Simulation summary

We ran r2SCAN on beta-sodium disulfide (space group P63/mmc) and found that its vibrational contribution to the free energy at 50 K is 33 meV atom⁻¹, its vibrational contribution to the free energy at 100 K is 29 meV atom⁻¹, its vibrational contribution to the free energy at 200 K is 11 meV atom⁻¹, its vibrational contribution to the free energy at 298 K is -18 meV atom⁻¹, its vibrational contribution to the free energy at 600 K is -149 meV atom⁻¹ and its vibrational contribution to the free energy at 1000 K is -382 meV atom⁻¹.

We ran r2SCAN on CuZnF6 (space group R-3) and found that its vibrational contribution to the free energy at 50 K is 51 meV atom⁻¹, its vibrational contribution to the free energy at 100 K is 49 meV atom⁻¹, its vibrational contribution to the free energy at 200 K is 38 meV atom⁻¹, its vibrational contribution to the free energy at 298 K is 18 meV atom⁻¹, its vibrational contribution to the free energy at 600 K is -83 meV atom⁻¹ and its vibrational contribution to the free energy at 1000 K is -274 meV atom⁻¹.

We ran r2SCAN on YAg2 (space group I4/mmm) and found that its vibrational contribution to the free energy at 50 K is 19 meV atom⁻¹, its vibrational contribution to the free energy at 100 K is 12 meV atom⁻¹, its vibrational contribution to the free energy at 200 K is -16 meV atom⁻¹, its vibrational contribution to the free energy at 298 K is -56 meV atom⁻¹, its vibrational contribution to the free energy at 600 K is -222 meV atom⁻¹ and its vibrational contribution to the free energy at 1000 K is -503 meV atom⁻¹.

We ran r2SCAN on FeGe (space group C2/m) and found that its vibrational contribution to the free energy at 50 K is 33 meV atom⁻¹, its vibrational contribution to the free energy at 100 K is 30 meV atom⁻¹, its vibrational contribution to the free energy at 200 K is 14 meV atom⁻¹, its vibrational contribution to the free energy at 298 K is -14 meV atom⁻¹, its vibrational contribution to the free energy at 600 K is -141 meV atom⁻¹ and its vibrational contribution to the free energy at 1000 K is -368 meV atom⁻¹.

When vanadium pentoxide (space group Pnma) is calculated with r²SCAN+rVV10, the vibrational contribution to the free energy at 50 K is 77 meV atom⁻¹, the vibrational contribution to the free energy at 100 K is 75 meV atom⁻¹, the vibrational contribution to the free energy at 200 K is 63 meV atom⁻¹, the vibrational contribution to the free energy at 298 K is 44 meV atom⁻¹, the vibrational contribution to the free energy at 600 K is -47 meV atom⁻¹ and the vibrational contribution to the free energy at 1000 K is -220 meV atom⁻¹.

We ran r²SCAN+rVV10 on Ga2Se2S (space group I41md) and found that its vibrational contribution to the free energy at 50 K is 32 meV atom⁻¹, its vibrational contribution to the free energy at 100 K is 28 meV atom⁻¹, its vibrational contribution to the free energy at 200 K is 7 meV atom⁻¹, its vibrational contribution to the free energy at 298 K is -24 meV atom⁻¹, its vibrational contribution to the free energy at 600 K is -162 meV atom⁻¹ and its vibrational contribution to the free energy at 1000 K is -403 meV atom⁻¹.

When In3GeO6 (space group Cmc21) is calculated with r2SCAN, the vibrational contribution to the free energy at 50 K is 56 meV atom⁻¹, the vibrational contribution to the free energy at 100 K is 54 meV atom⁻¹, the vibrational contribution to the free energy at 200 K is 43 meV atom⁻¹, the vibrational contribution to the free energy at 298 K is 23 meV atom⁻¹, the vibrational contribution to the free energy at 600 K is -76 meV atom⁻¹ and the vibrational contribution to the free energy at 1000 K is -263 meV atom⁻¹.

We ran r2SCAN on AgAsO4 (space group C2/c) and found that its vibrational contribution to the free energy at 50 K is 73 meV atom⁻¹, its vibrational contribution to the free energy at 100 K is 71 meV atom⁻¹, its vibrational contribution to the free energy at 200 K is 60 meV atom⁻¹, its vibrational contribution to the free energy at 298 K is 43 meV atom⁻¹, its vibrational contribution to the free energy at 600 K is -45 meV atom⁻¹ and its vibrational contribution to the free energy at 1000 K is -216 meV atom⁻¹.